DFT results

alpha-Ti (P63/mmc), (0001) surface, 6.9 Å film; PET-OMat-S (machine-learned potential); surface energy: 1.73 J/m2; vs experiment: Ti (P63/mmc): mean surface energy = 1.7 J/m²